{"compound": "BaPdSb", "space_group": "P63/mmc", "method": "r²SCAN+rVV10", "reflectance dip wavelength [nm]": 410, "R at the reflectance dip [%]": 17}
{"compound": "VCoGa2", "space_group": "P4/mmm", "method": "r2SCAN", "mean atomic volume [A^3/atom]": 12.8}
{"compound": "MgMnNiRh", "space_group": "F-43m", "method": "r2SCAN", "density of states at the Fermi energy [per eV per atom]": 0.38}
{"compound": "KTmCl4", "space_group": "C2/c", "method": "r²SCAN+rVV10", "effective electron mass at 4° to the c direction [m_0]": 1.4, "m_n* at 4° to the bc-plane normal [m_0]": 7.8, "m_e*[010] [m_0]": 8.4}
{"compound": "Ba2Ir2Sn2B", "space_group": "C2/m", "method": "r2SCAN", "EFG V_zz (B) [×10²¹ V/m²]": -2.74, "η_Q(B)": 0.09, "absolute value of the nuclear quadrupole coupling constant of boron [MHz]": 2.69, "highest zero-field quadrupole resonance frequency of the B nuclei [MHz]": 1.35}
{"compound": "As4Se2S3", "space_group": "C2/c", "method": "r²SCAN+rVV10", "EFG V_zz (Se) [×10²¹ V/m²]": -39.4, "η_Q(Se)": 0.50}
{"compound": "BaCuTaSe4", "space_group": "P21/m", "method": "r²SCAN+rVV10", "average Bader volume per Ba atom [Å^3]": 29.1, "average Bader volume per Cu atom [Å^3]": 14.4, "average Bader volume per Ta atom [Å^3]": 15.3, "average Bader volume per Se atom [Å^3]": 33.4}
{"compound": "LaMg7Al5", "space_group": "Imm2", "method": "r2SCAN", "unscreened plasma energy of the conduction electrons [eV]": 4.82, "lowest unscreened intraband plasma energy over electric-field directions [eV]": 4.01, "energy of the lowest-lying plasmon [eV]": 12.66, "Q_LSP (−ε′/ε″) at 633 nm": 0.98, "fraction of incident sunlight absorbed by an opaque specimen [%]": 23, "fraction of daylight transmitted by a 10-nm-thick film [%]": 17}
{"compound": "TbNi4As2", "space_group": "P42/mnm", "method": "r2SCAN", "plasma frequency [eV]": 2.83, "rms band velocity at the Fermi level [×10⁵ m/s]": 2.49, "ρ·λ [×10⁻¹⁶ Ω m²]": 17.3, "lowest free-carrier plasma energy [eV]": 2.41, "max. plasma freq. [eV]": 3.52, "ρλ product along the best axis [×10⁻¹⁶ Ω m²]": 12.1}
{"compound": "ZrNi4Sb", "space_group": "F-43m", "method": "r2SCAN", "net spin moment [μB per atom]": 0.18}
{"compound": "CoPO4", "space_group": "Pna21", "method": "r²SCAN+U", "B/G": 1.11, "speed of sound (longitudinal) [km s⁻¹]": 3.41, "S-wave velocity V_S [km s⁻¹]": 2.18, "average sound velocity [km s⁻¹]": 2.40, "Debye temperature [K]": 292, "κ_ph,min [W/(m·K)]": 0.72}
{"compound": "ZnInMoO4", "space_group": "Imma", "method": "r²SCAN+U", "EFG V_zz (Zn) [×10²¹ V/m²]": -0.93, "η_Q(Zn)": 0.54, "absolute value of the nuclear quadrupole coupling constant of zinc [MHz]": 2.73, "highest zero-field quadrupole resonance frequency of the Zn nuclei [MHz]": 0.780, "EFG V_zz (In) [×10²¹ V/m²]": -2.63, "η_Q(In)": 0.40}
{"compound": "ZnPd2PtO6", "space_group": "Cmmm", "method": "r2SCAN", "oxygen 2p occupation number per atom": 4.9, "E_F-referenced center of mass of the occupied O 2p partial DOS [eV]": -4.84}
{"compound": "Ag5Au6In", "space_group": "Immm", "method": "r2SCAN", "nearest-neighbour bond length d(Ag–Au) [Å]": 2.88, "shortest Ag–Ag distance [Å]": 2.90, "nearest-neighbour bond length d(Au–In) [Å]": 2.91}
{"compound": "Ca3PdCu", "space_group": "P21/m", "method": "r2SCAN", "shortest Cu–Cu distance [Å]": 2.38, "nearest-neighbour bond length d(Ca–Pd) [Å]": 2.98, "nearest-neighbour bond length d(Ca–Cu) [Å]": 3.00}
{"compound": "Li2CaNpTe4", "space_group": "P2/m", "method": "r²SCAN+rVV10", "formation energy from the elements [eV/atom]": -1.30}
{"compound": "SrMnF4", "space_group": "Cmc21", "method": "r²SCAN+U shifted to the HSE06 gap", "lowest photon energy with direct absorption coefficient α_dir ≥ 1 μm⁻¹ [eV]": 6.28, "calculated onset–gap separation (E_onset − E_gap) [eV]": 1.33, "lowest photon energy with direct absorption coefficient α_dir ≥ 10 μm⁻¹ [eV]": 7.93, "α at 589 nm (direct transitions only) [per μm]": 0.00, "ideal solar cell efficiency for a 0.5 μm thick absorber with direct absorption only [%]": 0.0}
{"compound": "Rb4SrU3S12", "space_group": "Im-3m", "method": "r²SCAN+rVV10", "average Bader volume per Rb atom [Å^3]": 28.6, "average Bader volume per Sr atom [Å^3]": 17.3, "average Bader volume per U atom [Å^3]": 17.5, "average Bader volume per S atom [Å^3]": 32.4}
{"compound": "C14H15NO3", "space_group": "P21", "method": "HSE06", "calculated minimum direct band gap [eV]": 5.07, "calculated fundamental gap including spin–orbit effects [eV]": 5.03}
{"compound": "ordered Ba0.8Ca0.2Te", "space_group": "R-3m", "method": "r²SCAN+rVV10", "ΔE(VB1–VB2) [eV]": 0.02}
{"compound": "Nb3AtBr7", "space_group": "P3m1", "method": "r²SCAN+rVV10", "average Bader volume per Nb atom [Å^3]": 14.7, "average Bader volume per At atom [Å^3]": 37.2, "average Bader volume per Br atom [Å^3]": 32.7}
{"compound": "LaPdZn3", "space_group": "P63/mmc", "method": "r2SCAN", "density of states at the Fermi energy [per eV per atom]": 0.50}
{"compound": "CsGaH2", "space_group": "Pnma", "method": "r2SCAN", "B/G": 1.52, "speed of sound (longitudinal) [km s⁻¹]": 2.80, "S-wave velocity V_S [km s⁻¹]": 1.66, "average sound velocity [km s⁻¹]": 1.84, "Debye temperature [K]": 194, "κ_ph,min [W/(m·K)]": 0.43}
{"compound": "Y3Sc4Pd4", "space_group": "Immm", "method": "r2SCAN", "avg. Bader charge (Y) [e]": 1.54, "avg. Bader charge (Sc) [e]": 1.34, "avg. Bader charge (Pd) [e]": -2.50}